Compound	Case	Functional	Remark	Shortest bond length Ir-Ir [Å]	Longest bond length Ir-Ir [Å]	Bond length Ir-In (to the adsorbate) [Å]
pristine Ir(111)	surface Ir atom (bonded to 9 Ir, and to In of the adsorbate; level with the adsorbate-free surface's top heavy atom; one of 3 alike) beside reacted InMe3 (split into CH3In (on Ir) and 2 × CH3 (on Ir)), adsorbed at a surface density of 0.98 × 10¹⁴ per cm²	r2SCAN+rVV10	other products may be lower	2.66	2.78	2.72